Calculated properties

compound & symmetry & system & measured & theory & remark & result \\
\hline
Ag1 Al2 Mn1(110) slab & P4/mmm & t_film = 9.8 Å & - & WC & - & net moment 0.66 μB per atom \\
Sr5Si4 & C2/m & (010) surface, 4.8 Å film & - & DFT-r2SCAN & - & mean distance to the nearest neighbour 2.772 Å; distance between the film's outermost nuclei 5.066 Å; shortest distance between two atoms 2.326 Å \\
AuSn & Pnma & (100) surface, 8.7 Å film & - & HISS & doubtful: it includes the strain energy of another functional's geometry & surface energy 0.65 J/m² \\
Pb4 Sn1 Te6 Zn1 & P1 & neutral vacant lead site (Va_Pb) (site 2 of 4), 36 atoms per supercell, pure elements as reference & - & DFT-HSE06 & doubtful: it includes the strain energy of another functional's geometry & defect formation energy 1.69 eV \\
Ge1 O4 Ti1 & Cmmm & - & - & MS-PBEl & - & computed widest gap near the Fermi level 1.668 eV; computed gap between filled and empty levels 1.668 eV \\
Pd2 Sb1 & Cc & - & - & BEEF-vdW & - & density of states within about 0.4 eV of the Fermi level 0.310 states/eV per atom \\
MgIrZn & I4mm & (110) surface, 17.8 Å film & - & r2SCAN+SOC & - & density of states within about 0.2 eV of the Fermi level 0.369 states/eV per atom \\
TaIrSi & Pnma & (001) surface, 3.6 Å film & - & DFT-HSE06 & - & work function 4.17 eV \\
Fe1 Ir1 Si2 Y1(100) slab & I-4m2 & t_film = 4.0 Å & - & N12 & doubtful: it includes the strain energy of another functional's geometry & surface energy 2.49 J/m² \\
Cl4 Ge1 Mn1 & C2/m & neutral germanium-on-manganese antisite defect (Ge_Mn), 36 atoms per supercell, pure elements as reference & - & rVV10 & - & defect formation energy 0.67 eV \\
Ca2SnSe4 & Pbam & - & - & TASK & doubtful & hole mass (harmonic mean over directions) 1.397 m_e \\
Cl2 N2 O4 Pd1 Rb2(100) slab & Cmce & t_film = 7.6 Å & - & r2SCAN+SOC & doubtful: it includes the strain energy of another functional's geometry & surface energy 0.14 J/m² \\
Ba3 Bi1 O9 Ru2 & P-3m1 & - & - & DFT-HSE06 & - & density of states within about 0.4 eV of the Fermi level 0.443 states/eV per atom \\
Hf1 Ir2 Y1(110) slab & P4/mmm & t_film = 4.5 Å & - & DFT-PBEsol & - & density of states within about 0.2 eV of the Fermi level 0.562 states/eV per atom \\
Cr1 Ge2(001) slab & Pnma & t_film = 16.3 Å & - & DFT-PBEsol & - & net moment 0.22 μB per atom \\
dibarium nitride (Ba₂N) & R-3m & (10-11) surface, t_film = 13.4 Å & - & DFT-PBEsol & - & work function 2.09 eV \\
Pd2AuSn4 & C2/m & - & - & SG4 & doubtful: it includes the strain energy of another functional's geometry & energy of formation -0.39 eV per atom \\
Fe5Ge3 & Im-3m & - & Fe5Ge3 (B8_2, P63/mmc): saturation moment per atom = 1 μB (0 K) & DFT (LDA) & - & net moment 0.48 μB per atom \\
As1 Ga4 P2 Sb1 & Pm & neutral vacant gallium site (Va_Ga) (next to 3 P and 1 Sb), 32 atoms per supercell, pure elements as reference & - & mBEEF & doubtful: it includes the strain energy of another functional's geometry & defect formation energy 2.96 eV \\
Ga1 Mg2(10-10) slab & P-62m & t_film = 18.7 Å & - & DFT-PBEsol & - & surface energy 0.73 J/m² \\
Au2 Na1 Rb3 Sb2 & Pm & - & - & DFT-HSE06 & - & lattice constant a 6.459 Å; lattice constant b 6.630 Å; lattice constant c 6.938 Å; density 5.349 g/cm³; mean distance to the nearest neighbour 3.115 Å; mean distance from Sb to its 2 nearest neighbours 2.657 Å \\
Co3 N1 Rh1 & Pm-3m & neutral cobalt-on-rhodium antisite defect (Co_Rh), 40-atom supercell & - & PBEsol+DMFT & - & largest lasting moment of a d shell in the paramagnet 1.723 μB; largest instantaneous moment of a d shell 1.914 μB \\
vanadium aluminum carbide MAX phase & P6₃/mmc & - & - & TM & - & density of states within about 0.4 eV of the Fermi level 0.539 states/eV per atom \\
V4W & R-3m & (0001) surface, 13.0 Å film & - & DFT-r2SCAN & - & density of states within about 0.2 eV of the Fermi level 1.433 states/eV per atom \\
In3 N8 Sc5 & Fmm2 & neutral vacant scandium site (Va_Sc) (site 4 of 4), 32-atom supercell & - & DFT-PBEsol & doubtful: the moment doesn't fit the electron count, so bands are partly filled on this k-mesh & net spin moment of the cell 1.488 μB; largest spin moment on one atom 0.162 μB \\
Ge2 Mn12 Si1 Sn1 & Fm-3 & - & - & DFT-r2SCAN & - & density 6.480 g/cm³; mean distance to the nearest neighbour 2.554 Å; lattice constant a 9.916 Å; mean distance from Si to its 12 nearest neighbours 2.699 Å; mean distance from Sn to its 12 nearest neighbours 2.846 Å \\
O4 Sb1 Sc1(001) slab & P2₁/c & t_film = 7.9 Å & - & MACE-MPA-0 (machine-learned potential) & - & surface energy 1.30 J/m² \\
Ba3 In2 O4 S2(101) slab & I4/mmm & t_film = 12.7 Å & - & DFT-PBEsol & - & computed band gap 0.42 eV \\
B1 Ca1 Cu1 Ni3 & P6/mmm & gold atom occupying a copper lattice site (Au_Cu), 1 of 6 replaced & - & mBEEF & - & density of states within about 0.4 eV of the Fermi level 0.360 states/eV per atom \\
Cd4 S5 Zn1 & - & thin (010)-oriented layer, approx. thickness: 10 Å, orientation: {110} (parent cubic basis), substitution: Te for outermost S & - & DFT-HSE06 & - & computed band gap 1.67 eV \\
Pt2 Se3 Te1 & Pm & 2D slab, 2L & - & r2SCAN+D3(BJ) & - & mean distance to the nearest neighbour 2.536 Å; height between the outermost atoms 8.419 Å; mean spacing of the layers 5.483 Å \\
Al1 F1 O4 Sr3 & I4/mcm & potassium atom occupying a strontium lattice site (K_Sr) (10-fold site), 1 of 12 replaced & - & DFT-HSE06 & - & computed widest gap near the Fermi level 5.514 eV; computed gap between filled and empty levels 0.000 eV; net spin moment of the cell 1 μB; largest spin moment on one atom 0.091 μB \\